Simulation summary

Within PET-MAD-S 1.6 (machine-learned potential), Cu4Zn5 (space group I4/mmm) (remark: doubtful: it relaxed to a cell whose proportions differ from the given one's by over 8%) is found to have an energy of formation of -0.10 eV per atom. Within DFT-HSE06, Sn$_2$Mg$_2$P$_3$As (space group C2) is found to have an energy of formation of -0.39 eV per atom. PdP$_2$F$_{12}$ (space group P-1) was studied in rev-vdW-DF2, where its energy of formation equals -2.24 eV per atom. In$_6$N$_3$P$_2$As (space group Pmm2) was studied in DFT-r2SCAN, where its energy of formation equals 0.15 eV per atom. AgFe2GaTe4 (space group Aem2) was studied in DFT-HSE06 (remark: not the ground state; doubtful: it includes the strain energy of another functional's geometry), where its energy of formation equals -0.28 eV per atom. rock-salt indium(III) nitride (space group Fm-3m) was studied in RPA@r²SCAN, where its energy of formation equals 0.11 eV per atom. In the lab, InN (P63mc) shows a formation enthalpy of -4.8 kcal/mol (298 K). Within DFT-PBEsol, ThSnS3 (space group P21/m) is found to have an energy of formation of -1.38 eV per atom. Within PET-MAD-S 1.6+D3(BJ) (machine-learned potential), ZnCd$_5$S$_4$Te$_2$ (space group P3m1) is found to have an energy of formation of -0.71 eV per atom. WN (tungsten mononitride) (space group P6$_3$mc) was studied in DFT (LDA) (remark: doubtful: it includes the strain energy of another functional's geometry), where its energy of formation equals -0.45 eV per atom. In experiments on WN (phase not stated), the formation enthalpy is -24 kJ/mol, or -0.124 eV/atom. TiNi5Cu10 (space group Cmmm) was studied in DFT-r2SCAN, where its energy of formation equals 0.01 eV per atom. Ag$_3$Ir$_4$W (space group I4/mmm) was studied in DFT-HSE06, where its energy of formation equals 0.39 eV per atom. NiCu (space group Pm-3m) was studied in DFT-HSE06 (remark: doubtful: it includes the strain energy of another functional's geometry), where its energy of formation equals 0.18 eV per atom.